Relaxed structures from a DFT study of these cases:
- Se on Si's site with added H near the interface of SiO2 on Si(001)
- Se on Si's site near the interface of SiO2 on Si(001)

They can include metastable forms and reference structures, such as a clean host or a free molecule. Learned potentials proposed many of the starting structures, and made any amorphous part.

A periodic cell (H7O86SeSi165, charge +1), relaxed in HSE06:
259
Lattice="12.1738 0 0 0 12.1738 0 -0.3008 0.1299 29.8115" pbc="T T T"
O 0.962 8.337 0.033
O 5.972 6.092 0.128
Si 9.363 11.271 0.131
O 3.806 1.39 0.247
Si 2.455 8.962 0.415
O 10.418 10.113 0.505
Si 2.255 0.934 0.557
Si 4.483 5.569 0.643
Si 7.12 10.582 0.646
Si 5.287 1.929 0.707
Si 7.459 6.634 0.685
Si 11.722 7.691 0.652
Si 11.898 3.924 0.755
Si 9.553 3.303 0.917
O 9.871 0.325 1.035
Si 2.313 10.994 1.691
Si 3.513 7.353 1.831
Si 6.108 0.09 1.935
Si 7.2 8.605 1.944
Si 10.903 9.446 1.939
Si 1.107 2.45 1.962
Si 12.095 5.883 2.003
Si 4.818 3.75 2.071
Si 8.409 4.986 2.053
Si 9.652 1.413 2.234
Si 4.162 11.576 3.144
Si 5.318 8.026 3.242
Si 0.51 10.432 3.173
Si 2.913 3.162 3.314
Si 1.761 6.657 3.266
Si 9.032 9.108 3.341
Si 7.793 0.704 3.442
Si 6.635 4.299 3.414
Si 10.241 5.574 3.401
Si 11.575 1.801 3.457
Si 1.117 8.565 4.545
Si 3.537 1.24 4.552
Si 5.983 6.196 4.637
Si 4.735 9.823 4.62
Si 10.864 3.694 4.698
Si 2.357 4.934 4.724
Si 8.429 10.977 4.671
Si 12.114 12.126 4.724
Si 7.194 2.499 4.789
Si 9.642 7.361 4.77
Si 1.772 0.633 6.004
Si 5.317 1.855 6.01
Si 0.511 4.323 6.041
Si 4.195 5.547 6.033
Si 11.514 7.994 6.019
Si 2.919 9.176 5.968
Si 6.569 10.391 5.996
Si 10.248 11.579 6.042
Si 9.05 3.087 6.08
Si 7.786 6.751 6.056
Si 5.973 0.045 7.362
Si 9.655 1.244 7.398
Si 1.133 2.472 7.356
Si 4.767 3.696 7.37
Si 8.41 4.917 7.41
Si 12.084 6.151 7.379
Si 3.555 7.371 7.366
Si 7.167 8.581 7.382
Si 10.864 9.782 7.409
Si 2.349 10.993 7.363
Si 7.802 0.654 8.725
Si 11.487 1.878 8.731
Si 2.949 3.092 8.72
Si 10.254 5.538 8.734
Si 1.74 6.741 8.725
Si 8.996 9.184 8.723
Si 0.519 10.44 8.735
Si 4.16 11.604 8.726
Si 6.582 4.284 8.757
Si 5.369 7.95 8.761
Si 1.102 8.578 10.037
Si -0.076 0.089 10.117
Si 3.563 1.273 10.079
Si 7.226 2.472 10.108
Si 10.886 3.709 10.095
Si 2.359 4.912 10.084
Si 5.96 6.102 10.134
Si 9.553 7.338 10.06
Si 4.781 9.797 10.082
Si 8.41 11.011 10.088
Si 11.382 8.032 11.32
Si 5.391 1.852 11.44
Si 2.92 9.2 11.378
Si 10.236 11.666 11.427
Si 1.752 0.722 11.477
Si 9.061 3.11 11.454
Si 0.573 4.284 11.456
Si 4.14 5.46 11.522
Si 7.792 6.68 11.497
Si 6.591 10.394 11.457
Si 11.936 6.171 12.58
Si 3.544 7.403 12.741
Si 10.778 9.805 12.728
Si 2.328 11.003 12.738
Si 9.683 1.318 12.819
Si 7.124 8.522 12.783
Si 6.003 12.227 12.819
Si 1.211 2.527 12.94
Si 4.82 3.619 12.879
Si 8.447 4.864 12.9
Se 1.532 6.841 13.973
Si 0.458 10.416 14.019
Si 8.947 9.204 14.083
Si 4.163 11.494 14.103
Si 7.839 0.748 14.157
Si 11.506 1.922 14.212
Si 10.358 5.52 14.168
Si 5.328 7.901 14.218
Si 6.612 4.199 14.285
Si 3.123 2.919 14.356
Si 9.707 7.418 15.379
Si 1.028 8.651 15.439
Si 8.382 11.063 15.421
Si -0.092 12.183 15.439
Si 5.994 6.088 15.537
Si 4.817 9.761 15.535
Si 3.628 0.973 15.642
Si 11.018 3.747 15.625
H 2.853 5.843 15.569
Si 7.193 2.379 15.763
Si 2.914 4.469 16.102
Si 7.973 6.595 16.637
Si 2.892 9.224 16.741
Si 10.294 11.407 16.715
Si 11.257 8.421 16.811
Si 6.474 10.92 16.778
Si 1.801 12.155 16.833
Si 8.962 3.568 16.878
Si 5.565 1.022 17.018
Si 0.788 4.203 17.029
O 8.374 5.08 17.095
O 10.786 9.921 17.199
Si 4.706 5.304 17.345
O 2.247 10.633 17.264
O 0.553 5.68 17.659
O 7.857 7.617 17.898
H 10.041 12.25 17.91
O 3.126 8.18 17.984
H 5.579 4.386 18.125
O 6.935 10.152 18.158
O 1.348 0.599 18.265
O 0.871 3.147 18.264
O 11.429 7.769 18.282
O 9.283 3.111 18.413
Si 4.241 7.206 18.681
Si 11.803 6.304 18.829
Si 7.06 8.676 18.818
O 10.467 5.428 18.979
O 5.554 8.114 18.962
Si 1.571 1.957 19.1
Si 4.595 1.311 19.223
O 3.182 2.162 19.221
Si 9.736 4.13 19.602
O 4.295 11.99 19.81
O 5.61 2.095 20.206
O 0.463 6.38 20.182
O 3.762 6.735 20.175
O 7.863 8.813 20.203
O 8.466 4.645 20.431
O 0.804 1.841 20.514
O 10.811 3.363 20.491
H 2.132 10.973 20.652
O 6.121 5.738 20.805
O 7.991 1.429 21.076
Si 3.467 11.367 21.092
O 10.582 0.841 21.163
Si 11.55 2.142 21.218
H 2.466 7.946 21.153
O 8.733 11.123 21.154
Si 4.755 6.349 21.424
Si 6.557 2.012 21.518
Si 7.321 4.919 21.517
Si 8.137 9.677 21.546
Si 9.104 0.42 21.677
Si 0.568 6.971 21.678
O 4.23 10.084 21.707
O 1.747 8.064 21.779
O 6.76 3.51 22.08
O 11.351 7.675 22.063
O 3.376 0.346 22.223
O 5.092 7.687 22.244
O 4.052 5.216 22.321
O 6.737 9.802 22.322
O 9.201 8.997 22.523
O 0.802 5.692 22.637
Si 5.256 9.248 22.62
O 5.872 1.088 22.665
O 11.786 2.623 22.738
O 7.813 5.813 22.771
Si 4.348 1.137 23.236
O 3.904 2.682 23.193
O 9.989 4.551 23.215
Si 10.409 8.228 23.236
O 9.022 0.543 23.287
Si 3.897 4.23 23.594
Si 11.021 3.495 23.867
Si 8.982 5.632 23.874
O 9.772 7.015 24.104
Si 1.092 5.315 24.172
O 11.28 9.152 24.241
O 5.003 9.425 24.214
O 2.478 4.525 24.283
O 11.289 0.228 24.487
Si 9.846 0.934 24.613
O 4.245 0.455 24.705
O -0.062 4.316 24.726
O 5.059 4.516 24.686
O 10.117 2.517 24.772
O 1.143 6.67 25.028
O 1.695 12 24.978
O 4.809 7.053 25.168
O 8.41 5.11 25.281
Si 5.438 8.507 25.481
O 7.061 8.5 25.637
Si 0.22 12.154 25.625
Si 3.082 12.279 25.777
O 9.052 0.456 25.91
Si 4.955 5.612 25.873
Si 11.181 9.375 25.85
O 9.591 9.42 26.12
O -0.24 10.745 26.314
Si 1.125 7.374 26.478
O 2.263 8.52 26.514
O 0.315 1.31 26.586
O 11.872 8.131 26.641
Si 8.078 9.27 26.643
O 3.301 11.007 26.74
O 2.906 1.393 26.75
Si 7.762 5.071 26.753
O 3.692 5.223 26.78
O 6.293 5.734 26.754
O 7.466 10.756 26.841
O 4.812 8.985 26.898
O 7.469 3.553 27.2
Si 8.278 12.105 27.202
Si 3.315 9.484 27.267
Si 1.555 1.929 27.471
O 1.75 3.548 27.633
O 1.397 6.201 27.581
O 7.271 1.042 27.779
Si 2.484 5.002 27.815
O 8.732 5.879 27.774
O 8.172 8.476 28.044
Si 7.28 2.523 28.419
O 9.323 11.748 28.382
Si 8.737 7.155 28.802
O 1.267 1.224 28.903
O 3.004 9.394 28.855
H -0.177 4.294 29.159
H 6.031 10.494 29.218
O 5.885 2.61 29.253
O 3.16 5.172 29.281
O 10.259 7.425 29.35
O 8.541 2.818 29.377

A periodic cell (H7O86SeSi165, net moment 1 μB), relaxed in HSE06:
259
Lattice="12.1738 0 0 0 12.1738 0 -0.3008 0.1299 29.8115" pbc="T T T"
O 0.963 8.334 0.034
O 5.974 6.088 0.13
Si 9.364 11.268 0.136
O 3.812 1.386 0.244
Si 2.456 8.96 0.422
O 10.424 10.117 0.512
Si 2.26 0.93 0.562
Si 5.29 1.924 0.714
Si 4.486 5.566 0.65
Si 7.461 6.631 0.694
Si 11.723 7.69 0.659
Si 7.122 10.578 0.654
Si 11.902 3.921 0.762
Si 9.557 3.303 0.925
O 9.867 0.333 1.025
Si 2.317 10.991 1.698
Si 3.515 7.35 1.837
Si 6.111 0.086 1.944
Si 10.907 9.444 1.947
Si 1.114 2.445 1.965
Si 12.098 5.881 2.008
Si 7.203 8.602 1.953
Si 4.821 3.746 2.076
Si 8.413 4.985 2.06
Si 9.655 1.41 2.239
Si 0.514 10.427 3.183
Si 4.165 11.572 3.154
Si 2.917 3.156 3.322
Si 1.764 6.653 3.274
Si 5.32 8.021 3.251
Si 9.037 9.104 3.349
Si 7.798 0.699 3.45
Si 6.638 4.297 3.42
Si 10.245 5.57 3.408
Si 11.581 1.792 3.458
Si 3.539 1.235 4.563
Si 5.986 6.19 4.647
Si 1.121 8.56 4.555
Si 4.736 9.817 4.63
Si 10.874 3.687 4.699
Si 2.362 4.929 4.732
Si 8.433 10.972 4.681
Si 12.118 12.121 4.733
Si 7.199 2.496 4.795
Si 9.647 7.357 4.778
Si 1.774 0.627 6.017
Si 5.322 1.854 6.017
Si 0.515 4.318 6.05
Si 4.197 5.542 6.045
Si 11.518 7.988 6.03
Si 2.921 9.169 5.98
Si 6.572 10.386 6.004
Si 9.062 3.08 6.079
Si 7.791 6.746 6.064
Si 10.253 11.572 6.053
Si 5.976 0.044 7.366
Si 9.661 1.241 7.406
Si 1.137 2.469 7.367
Si 4.771 3.69 7.381
Si 8.425 4.907 7.406
Si 12.09 6.146 7.392
Si 3.557 7.364 7.379
Si 7.165 8.574 7.39
Si 10.869 9.774 7.422
Si 2.352 10.986 7.375
Si 7.806 0.649 8.731
Si 11.49 1.876 8.742
Si 2.949 3.094 8.736
Si 6.6 4.275 8.748
Si 10.258 5.534 8.743
Si 1.742 6.735 8.742
Si 8.996 9.175 8.731
Si 4.168 11.601 8.731
Si 5.37 7.942 8.773
Si 0.525 10.426 8.752
Si -0.074 0.083 10.123
Si 3.559 1.266 10.084
Si 7.228 2.467 10.109
Si 10.891 3.71 10.109
Si 2.357 4.908 10.108
Si 5.964 6.084 10.129
Si 9.552 7.331 10.07
Si 1.107 8.569 10.065
Si 4.778 9.791 10.09
Si 8.411 11.006 10.094
Si 11.378 8.016 11.332
Si 5.39 1.846 11.44
Si 2.942 9.174 11.394
Si 10.239 11.66 11.433
Si 1.75 0.708 11.489
Si 9.057 3.111 11.461
Si 0.561 4.299 11.482
Si 4.162 5.464 11.514
Si 7.784 6.673 11.502
Si 6.593 10.384 11.461
Si 11.89 6.165 12.62
Si 3.647 7.396 12.713
Si 10.802 9.805 12.732
Si 2.329 10.981 12.743
Si 9.68 1.315 12.821
Si 7.153 8.525 12.791
Si 6.003 12.22 12.815
Si 1.198 2.52 12.939
Si 4.802 3.612 12.868
Si 8.416 4.855 12.912
Se 1.45 6.893 13.984
Si 0.462 10.416 14.035
Si 8.974 9.212 14.08
Si 4.166 11.482 14.099
Si 7.83 0.75 14.152
Si 11.496 1.92 14.221
Si 10.315 5.521 14.18
Si 5.366 7.908 14.194
Si 3.111 2.911 14.345
Si 6.578 4.193 14.281
Si 9.697 7.427 15.398
Si 8.367 11.062 15.411
Si -0.111 12.176 15.445
H 2.862 5.84 15.466
Si 5.983 6.093 15.526
Si 0.956 8.649 15.472
Si 4.795 9.736 15.529
Si 3.619 0.969 15.627
Si 10.997 3.752 15.621
Si 7.176 2.381 15.756
Si 2.894 4.492 16.06
Si 7.955 6.591 16.631
Si 2.849 9.222 16.731
Si 10.261 11.419 16.723
Si 6.452 10.907 16.761
Si 1.794 12.159 16.824
Si 8.946 3.565 16.87
Si 11.217 8.455 16.851
Si 5.555 1.012 17.003
Si 0.772 4.232 17.002
O 8.367 5.079 17.099
Si 4.678 5.321 17.322
O 10.704 9.938 17.267
O 2.266 10.653 17.277
O 0.529 5.702 17.652
H 10.007 0.124 17.894
O 7.824 7.598 17.91
O 3.101 8.194 17.993
H 5.534 4.402 18.122
O 6.921 10.147 18.149
O 0.885 3.179 18.246
O 1.343 0.619 18.254
O 11.397 7.785 18.32
O 9.261 3.107 18.412
Si 4.22 7.216 18.67
Si 11.781 6.312 18.826
Si 7.038 8.674 18.811
O 10.449 5.428 18.981
O 5.53 8.123 18.98
Si 1.569 1.979 19.079
Si 4.591 1.315 19.205
O 3.181 2.171 19.223
Si 9.716 4.13 19.592
O 4.291 11.999 19.813
O 5.609 2.094 20.196
O 0.444 6.361 20.183
O 3.745 6.734 20.171
O 7.845 8.817 20.199
O 8.451 4.645 20.433
O 0.794 1.862 20.494
O 10.786 3.364 20.492
H 2.126 10.973 20.65
O 6.11 5.743 20.808
O 7.989 1.435 21.084
H 2.449 7.934 21.123
Si 3.461 11.375 21.086
O 10.581 0.841 21.165
Si 11.543 2.148 21.204
O 8.723 11.127 21.154
Si 4.74 6.356 21.415
Si 6.548 2.013 21.509
Si 7.306 4.919 21.515
Si 8.128 9.678 21.538
Si 9.101 0.422 21.675
Si 0.56 6.963 21.67
O 4.227 10.098 21.714
O 1.74 8.055 21.761
O 6.744 3.511 22.079
O 11.348 7.67 22.067
O 3.361 0.35 22.224
O 5.076 7.691 22.242
O 4.043 5.222 22.321
O 6.735 9.799 22.329
O 9.198 8.999 22.513
O 0.799 5.69 22.638
Si 5.249 9.251 22.618
O 5.864 1.087 22.657
O 11.783 2.627 22.728
O 7.801 5.807 22.775
Si 4.34 1.138 23.23
O 3.899 2.684 23.195
O 9.987 4.555 23.217
Si 10.4 8.228 23.231
O 9.022 0.537 23.288
Si 3.894 4.233 23.59
Si 11.02 3.495 23.859
Si 8.974 5.632 23.873
O 9.758 7.019 24.102
Si 1.09 5.313 24.171
O 11.271 9.151 24.239
O 4.999 9.424 24.215
O 2.476 4.525 24.286
O 11.292 0.229 24.487
Si 9.847 0.933 24.611
O 4.242 0.455 24.7
O -0.064 4.313 24.723
O 5.057 4.518 24.683
O 10.116 2.516 24.765
O 1.14 6.668 25.03
O 1.694 11.996 24.979
O 4.806 7.053 25.169
O 8.409 5.109 25.284
Si 5.436 8.507 25.481
O 7.059 8.501 25.639
Si 0.22 12.152 25.627
Si 11.178 9.372 25.849
Si 3.082 12.277 25.775
O 9.06 0.454 25.912
Si 4.953 5.612 25.872
O 9.589 9.418 26.123
O -0.243 10.742 26.312
Si 1.124 7.371 26.48
O 2.262 8.519 26.514
O 0.317 1.307 26.589
O 11.871 8.129 26.639
Si 8.075 9.27 26.647
O 2.908 1.391 26.748
O 3.301 11.005 26.738
Si 7.762 5.073 26.756
O 3.691 5.222 26.779
O 6.292 5.734 26.753
O 7.466 10.758 26.837
O 4.81 8.983 26.899
O 7.469 3.555 27.205
Si 8.283 12.104 27.204
Si 3.314 9.482 27.27
Si 1.558 1.925 27.476
O 1.753 3.545 27.634
O 1.397 6.198 27.581
O 7.28 1.045 27.779
Si 2.486 5 27.819
O 8.73 5.884 27.774
O 8.169 8.477 28.047
Si 7.286 2.523 28.425
O 9.324 11.737 28.383
Si 8.736 7.156 28.81
O 1.274 1.216 28.904
O 3.002 9.393 28.856
H -0.176 4.289 29.164
H 6.037 10.492 29.223
O 5.89 2.605 29.256
O 3.164 5.171 29.281
O 8.548 2.822 29.379
O 10.259 7.429 29.351

A periodic cell (H7O86SeSi165, charge -1), relaxed in HSE06:
259
Lattice="12.1738 0 0 0 12.1738 0 -0.3008 0.1299 29.8115" pbc="T T T"
O 0.976 8.326 0.02
O 5.987 6.074 0.116
Si 9.377 11.252 0.129
O 3.83 1.373 0.23
Si 2.469 8.952 0.409
O 10.446 10.11 0.504
Si 2.279 0.918 0.553
Si 4.497 5.556 0.637
Si 11.736 7.677 0.644
Si 7.137 10.562 0.648
Si 5.306 1.914 0.708
Si 7.472 6.618 0.684
Si 11.921 3.908 0.754
Si 9.575 3.293 0.915
O 9.876 0.326 1.006
Si 2.338 10.977 1.692
Si 3.531 7.341 1.825
Si 6.129 0.074 1.933
Si 7.217 8.585 1.944
Si 10.925 9.43 1.938
Si 1.135 2.431 1.956
Si 8.427 4.972 2.049
Si 12.116 5.87 1.994
Si 4.834 3.737 2.067
Si 9.674 1.398 2.226
Si 5.335 8.008 3.245
Si 0.535 10.408 3.174
Si 4.19 11.554 3.15
Si 2.937 3.14 3.317
Si 1.783 6.638 3.263
Si 9.054 9.086 3.335
Si 7.818 0.687 3.437
Si 11.603 1.77 3.443
Si 6.654 4.282 3.411
Si 10.264 5.555 3.393
Si 1.145 8.543 4.548
Si 3.563 1.217 4.556
Si 6.004 6.178 4.639
Si 4.767 9.802 4.634
Si 10.899 3.668 4.677
Si 2.382 4.914 4.724
Si 8.453 10.956 4.662
Si -0.034 12.101 4.723
Si 7.218 2.48 4.786
Si 9.668 7.341 4.764
Si 1.798 0.605 6.007
Si 5.346 1.829 6.014
Si 0.534 4.298 6.037
Si 4.22 5.523 6.039
Si 11.54 7.967 6.017
Si 2.947 9.151 5.976
Si 6.612 10.372 6.009
Si 10.269 11.544 6.033
Si 9.092 3.061 6.057
Si 7.811 6.735 6.052
Si 9.676 1.211 7.377
Si 1.155 2.445 7.353
Si 4.794 3.667 7.375
Si 8.46 4.893 7.377
Si -0.06 6.127 7.379
Si 3.589 7.348 7.376
Si 7.223 8.565 7.4
Si 10.891 9.752 7.407
Si 2.373 10.967 7.373
Si 5.999 12.197 7.377
Si 7.837 0.638 8.731
Si 11.5 1.832 8.711
Si 2.967 3.066 8.725
Si 6.65 4.242 8.716
Si 10.28 5.518 8.729
Si 1.769 6.709 8.729
Si 0.538 10.404 8.737
Si 4.184 11.573 8.742
Si 5.415 7.938 8.756
Si 9.06 9.143 8.767
Si 10.885 3.663 10.05
Si 1.133 8.55 10.043
Si -0.064 0.052 10.111
Si 3.564 1.241 10.091
Si 7.25 2.455 10.12
Si 2.387 4.883 10.094
Si 6.072 6.073 10.059
Si 9.657 7.302 10.127
Si 4.797 9.765 10.107
Si 8.445 10.996 10.093
Si 5.394 1.847 11.438
Si 0.539 4.235 11.4
Si 4.266 5.467 11.402
Si 11.503 7.961 11.426
Si 2.929 9.156 11.405
Si 10.26 11.647 11.448
Si 1.747 0.663 11.486
Si 9.085 3.118 11.47
Si 7.844 6.675 11.507
Si 6.617 10.4 11.454
Si -0.011 6.087 12.685
Si 3.613 7.308 12.665
Si 10.813 9.78 12.75
Si 9.694 1.318 12.835
Si 4.836 3.661 12.818
Si 7.16 8.537 12.776
Si 2.322 10.95 12.77
Si 5.982 12.216 12.815
Si 1.188 2.501 12.88
Si 8.521 4.893 12.946
Se 2.034 6.059 13.817
Si 7.811 0.775 14.137
Si 5.33 7.945 14.148
Si 8.97 9.21 14.097
Si 0.449 10.383 14.084
Si 4.139 11.51 14.12
Si 11.508 1.927 14.242
Si 3.072 3.031 14.235
Si 10.46 5.58 14.234
Si 6.612 4.228 14.265
H 0.828 7.454 15.288
Si 8.336 11.087 15.391
Si 3.588 1.129 15.544
Si 5.966 6.152 15.465
Si 9.746 7.481 15.463
Si 4.741 9.747 15.529
Si -0.129 12.159 15.465
Si 11.035 3.762 15.673
Si 7.158 2.405 15.751
Si 0.85 8.834 15.789
Si 2.995 3.858 16.41
Si 7.94 6.613 16.602
Si 6.409 10.941 16.739
Si 1.812 0.17 16.785
Si 10.176 11.508 16.757
Si 8.939 3.587 16.857
Si 2.816 9.424 16.87
Si 5.478 1.067 16.967
Si 0.816 4.278 17.085
O 8.346 5.1 17.077
Si 11.096 8.653 17.054
Si 4.49 5.522 17.165
O 2.424 10.932 17.375
O 10.434 10.067 17.517
O 0.496 5.815 17.582
H 9.899 0.359 17.797
O 7.791 7.626 17.877
H 5.437 4.737 18.022
O 1.251 0.89 18.134
O 6.894 10.179 18.127
O 3.077 8.45 18.173
O 9.231 3.128 18.407
O 0.815 3.439 18.52
O 11.286 7.838 18.451
Si 4.172 7.339 18.656
Si 11.766 6.345 18.812
Si 7.027 8.708 18.788
O 10.469 5.411 18.982
O 5.531 8.157 19.024
Si 1.531 2.121 19.127
Si 4.554 1.363 19.199
O 3.14 2.188 19.366
Si 9.705 4.134 19.589
O 4.318 12.034 19.821
O 3.728 6.747 20.137
O 5.618 2.128 20.164
O 0.46 6.367 20.159
O 7.862 8.844 20.165
O 8.444 4.681 20.424
O 0.758 1.837 20.529
O 10.719 3.341 20.53
H 2.136 10.99 20.61
O 6.098 5.763 20.8
O 7.984 1.458 21.088
H 2.431 7.962 21.11
Si 3.465 11.394 21.061
O 10.564 0.822 21.201
Si 11.513 2.14 21.222
O 8.684 11.143 21.174
Si 4.713 6.363 21.378
Si 6.535 2.038 21.485
Si 7.294 4.939 21.5
Si 8.119 9.677 21.519
Si 0.558 6.958 21.647
Si 9.075 0.434 21.69
O 4.221 10.111 21.7
O 1.738 8.048 21.772
O 6.733 3.531 22.07
O 11.343 7.661 22.052
O 3.34 0.343 22.225
O 5.029 7.687 22.236
O 4.019 5.221 22.286
O 6.727 9.761 22.318
O 9.199 9.005 22.492
O 5.846 1.107 22.631
O 0.782 5.685 22.624
Si 5.23 9.245 22.597
O 11.761 2.624 22.748
O 7.789 5.822 22.768
Si 4.326 1.144 23.208
O 3.877 2.688 23.184
O 9.975 4.561 23.218
Si 10.396 8.228 23.209
O 8.991 0.557 23.306
Si 3.879 4.241 23.559
Si 11.006 3.505 23.866
Si 8.962 5.643 23.86
O 9.749 7.029 24.092
Si 1.08 5.317 24.155
O 11.269 9.15 24.222
O 4.992 9.425 24.2
O 2.469 4.534 24.272
O 11.28 0.243 24.483
Si 9.836 0.949 24.613
O 4.24 0.464 24.686
O -0.073 4.326 24.725
O 5.047 4.527 24.652
O 10.104 2.531 24.785
O 1.138 6.674 25.014
O 1.687 12.006 24.965
O 4.802 7.056 25.167
O 8.401 5.117 25.274
Si 5.433 8.511 25.463
O 7.056 8.499 25.629
Si 0.214 12.157 25.613
Si 11.177 9.371 25.829
Si 3.08 12.282 25.755
O 9.062 0.458 25.92
Si 4.948 5.607 25.851
O 9.589 9.417 26.11
O -0.244 10.742 26.293
Si 1.124 7.372 26.464
O 2.263 8.518 26.504
O 0.315 1.304 26.588
O 11.872 8.132 26.626
Si 8.076 9.264 26.634
O 2.908 1.393 26.735
Si 7.757 5.066 26.744
O 6.283 5.716 26.741
O 3.293 11.008 26.72
O 3.688 5.211 26.761
O 7.466 10.752 26.831
O 4.812 8.993 26.883
O 7.476 3.545 27.194
Si 8.286 12.094 27.203
Si 3.314 9.486 27.254
Si 1.561 1.921 27.468
O 1.753 3.541 27.63
O 1.399 6.197 27.565
O 7.286 1.033 27.787
Si 2.487 4.997 27.805
O 8.726 5.876 27.765
O 8.176 8.468 28.034
Si 7.299 2.518 28.419
O 9.332 11.717 28.374
Si 8.743 7.149 28.799
O 3.009 9.394 28.842
O 1.288 1.206 28.896
H -0.161 4.273 29.154
H 6.054 10.476 29.214
O 5.905 2.605 29.254
O 3.171 5.17 29.266
O 10.268 7.419 29.337
O 8.567 2.818 29.366
